Calculated properties

one Sb atom on free-standing monolayer h-BN with a four-atom hole (one N and its three neighbours) whose 6 rim atoms each carry one H was studied in r2SCAN+rVV10 (remark: not checked against measurements; assumes that the spin changes freely), where its barrier to pass through the sheet from where it lands equals 2.53 eV.
isolated Hf atom on defective free-standing ML 1H-MoS$_{2}$ (one V_S, upper S sublayer) was studied in RPBE on r2SCAN+rVV10 geometries (remark: not checked against measurements; from below, a trap on the path costs more to leave), where its barrier to pass through the sheet from where it lands (from above) equals 4.78 eV and its barrier to pass through the sheet from where it lands (from below) equals 1.46 eV.
Within r2SCAN+rVV10, Zn adatom on porous free-standing graphene lacking one six-atom ring, with 6 in-plane N atoms taking the place of the rim atoms (remark: not checked against measurements; the atom falls into the opening, which then holds it; leaving the opening costs more) is found to have a barrier to pass through the sheet from where it lands of 0.00 eV.
one Ga atom on a perfect hexagonal SiO$_{2}$ bilayer sheet without a substrate was studied in rev-vdW-DF2 on r2SCAN+rVV10 geometries (remark: not checked against measurements), where its barrier to pass through the sheet from where it lands equals 0.91 eV.
Within HSE06+rVV10 on r2SCAN+rVV10 geometries, a single Ir adatom on free-standing pristine monolayer h-BN under 2% biaxial tensile strain (remark: not checked against measurements; assumes that the spin changes freely) is found to have a barrier to pass through the sheet from where it lands of 4.57 eV.
Within r2SCAN+rVV10 on rev-vdW-DF2 geometries, isolated Sb atom on defective free-standing ML 1H-NbS$_{2}$ (one V_S, upper S sublayer) (remark: not checked against measurements; noisy, as this method makes the sheet falsely magnetic) is found to have a barrier to pass through the sheet from where it lands (from above) of 4.00 eV and a barrier to pass through the sheet from where it lands (from below) of 3.82 eV.
Within RPBE on r2SCAN+rVV10 geometries, single Pd adatom on a free-standing pristine 1H-MoS$_{2}$ monolayer (remark: not checked against measurements; the top is a crossing of two electronic states; assumes that the spin changes freely) is found to have a barrier to pass through the sheet from where it lands of 5.99 eV.
Within r2SCAN+rVV10, a single Ru adatom on free-standing pristine monolayer h-BN under 2% biaxial tensile strain (remark: not checked against measurements) is found to have a barrier to pass through the sheet from where it lands of 5.29 eV.
Within RPBE on r2SCAN+rVV10 geometries, one Ca atom on free-standing monolayer graphene with three missing atoms forming a trivacancy (remark: not checked against measurements; leaving the opening costs more) is found to have a barrier to pass through the sheet from where it lands of 2.28 eV.
Within RPBE on r2SCAN+rVV10 geometries, Y adatom on free-standing DV-graphene (remark: not checked against measurements; leaving the opening costs more) is found to have a barrier to pass through the sheet from where it lands of 2.16 eV.
one Ti atom on free-standing monolayer 1H-TaS2 with two S vacancies, one in each face and as close as they can be was studied in r2SCAN+rVV10 on rev-vdW-DF2 geometries (remark: not checked against measurements; noisy, as this method makes the sheet falsely magnetic), where its barrier to pass through the sheet from where it lands equals 3.03 eV.
one Pd atom on free-standing pristine monolayer 1T-ZrS2 was studied in r2SCAN+rVV10 (remark: not checked against measurements; may not be converged), where its barrier to pass through the sheet from where it lands equals 2.72 eV.
Within RPBE on r2SCAN+rVV10 geometries, one Sn atom on free-standing monolayer 1T-PtSe2 with two Se vacancies, one in each face and as close as they can be (remark: not checked against measurements; leaving the opening costs more) is found to have a barrier to pass through the sheet from where it lands of 1.44 eV.
Hf (single atom) / free-standing pristine 1L 1T-PtSe$_{2}$ was studied in r2SCAN+rVV10 (remark: not checked against measurements; may not be converged), where its barrier to pass through the sheet from where it lands equals 1.50 eV.
one Cu atom on a substrate-free 1T-HfS$_{2}$ single layer with an isolated S vacancy in the upper atomic plane of S was studied in HSE06+rVV10 on r2SCAN+rVV10 geometries (remark: not checked against measurements), where its barrier to pass through the sheet from where it lands (from above) equals 1.78 eV and its barrier to pass through the sheet from where it lands (from below) equals 0.52 eV.
Au (single atom) / free-standing pristine 1L 1T-ZrS$_{2}$ was studied in r2SCAN+rVV10 (remark: not checked against measurements), where its barrier to pass through the sheet from where it lands equals 2.18 eV.
one Al atom on free-standing monolayer 1T-PtS2 with one S vacancy in the upper face was studied in RPBE on r2SCAN+rVV10 geometries (remark: not checked against measurements; may not be converged; assumes that the spin changes freely), where its barrier to pass through the sheet from where it lands (from above) equals 2.00 eV and its barrier to pass through the sheet from where it lands (from below) equals 0.69 eV.
Within RPBE on r2SCAN+rVV10 geometries, single Mo adatom on a free-standing pristine 1H-WSe$_{2}$ monolayer (remark: not checked against measurements; a trap on the path costs more to leave; assumes that the spin changes freely) is found to have a barrier to pass through the sheet from where it lands of 0.91 eV.
one Al adatom on free-standing graphene with an isolated C vacancy at a biaxial tensile strain of 2% was studied in rev-vdW-DF2 on r2SCAN+rVV10 geometries (remark: not checked against measurements; leaving the opening costs more), where its barrier to pass through the sheet from where it lands equals 0.75 eV.
one V atom on free-standing graphene with a 21.8° tilt boundary of pentagons and heptagons was studied in RPBE on r2SCAN+rVV10 geometries (remark: not checked against measurements; assumes that the spin changes freely), where its barrier to pass through the sheet from where it lands equals 3.87 eV.
Within r2SCAN+rVV10, single Ru atom on free-standing ML 1T-TiS$_{2}$ with a top-bottom S vacancy pair at the shortest possible separation (remark: not checked against measurements; the empty opening is metastable) is found to have a barrier to pass through the sheet from where it lands of 0.85 eV.
Within rev-vdW-DF2 on r2SCAN+rVV10 geometries, one Cu atom on free-standing monolayer 1H-MoS2 with a 21.8° tilt boundary of pentagons and heptagons, with S-S bonds (remark: not checked against measurements; leaving the opening costs more) is found to have a barrier to pass through the sheet from where it lands of 0.27 eV.
one Ru atom on free-standing monolayer 1H-MoS2 with a 21.8° tilt boundary of pentagons and heptagons, with Mo-Mo bonds was studied in rev-vdW-DF2 on r2SCAN+rVV10 geometries (remark: not checked against measurements; assumes that the spin changes freely; leaving the opening costs more), where its barrier to pass through the sheet from where it lands equals 1.10 eV.
Within HSE06+rVV10 on r2SCAN+rVV10 geometries, one In atom on a substrate-free 1T-TiS$_{2}$ single layer with an isolated S vacancy in the upper atomic plane of S (remark: not checked against measurements; a trap on the path costs more to leave) is found to have a barrier to pass through the sheet from where it lands (from above) of 2.63 eV and a barrier to pass through the sheet from where it lands (from below) of 2.90 eV.
single Al adatom on a free-standing pristine 1H-MoS$_{2}$ monolayer was studied in r2SCAN+rVV10 (remark: not checked against measurements), where its barrier to pass through the sheet from where it lands equals 3.46 eV.
one strontium atom on an unsupported 1H-MoS$_{2}$ monolayer with two neighbouring sulfur vacancies on the upper side was studied in r2SCAN+rVV10 (remark: not checked against measurements), where its barrier to pass through the sheet from where it lands (from above) equals 7.95 eV and its barrier to pass through the sheet from where it lands (from below) equals 7.06 eV.
single Co atom on freestanding 1H-WSe$_{2}$ monolayer with two adjacent Se column vacancies (four Se atoms missing) was studied in HSE06+rVV10 on r2SCAN+rVV10 geometries (remark: not checked against measurements; assumes that the spin changes freely; leaving the opening costs more), where its barrier to pass through the sheet from where it lands equals 1.26 eV.
one K atom on free-standing monolayer 1T-PtS2 with one S vacancy in the upper face was studied in rev-vdW-DF2 on r2SCAN+rVV10 geometries (remark: not checked against measurements), where its barrier to pass through the sheet from where it lands (from above) equals 4.95 eV and its barrier to pass through the sheet from where it lands (from below) equals 4.74 eV.
single Cs atom on freestanding 1H-WSe$_{2}$ monolayer with an Se divacancy formed by removing the top and bottom Se atoms of one column was studied in rev-vdW-DF2 on r2SCAN+rVV10 geometries (remark: not checked against measurements), where its barrier to pass through the sheet from where it lands equals 6.77 eV.
one Ir atom on a substrate-free 1T-HfS$_{2}$ single layer with an isolated S vacancy in the upper atomic plane of S was studied in rev-vdW-DF2 on r2SCAN+rVV10 geometries (remark: not checked against measurements), where its barrier to pass through the sheet from where it lands (from above) equals 1.67 eV and its barrier to pass through the sheet from where it lands (from below) equals 1.63 eV.
Within r2SCAN+rVV10, isolated Bi atom on defective free-standing ML 1H-WSe$_{2}$ (one V_Se, upper Se sublayer) (remark: not checked against measurements) is found to have a barrier to pass through the sheet from where it lands (from above) of 7.69 eV and a barrier to pass through the sheet from where it lands (from below) of 5.12 eV.
Cr adatom on freestanding h-BN (monolayer) with a four-atom pore, made by removing one N and its three neighbours, with all 6 rim atoms replaced by O was studied in RPBE on r2SCAN+rVV10 geometries (remark: not checked against measurements), where its barrier to pass through the sheet from where it lands equals 0.80 eV.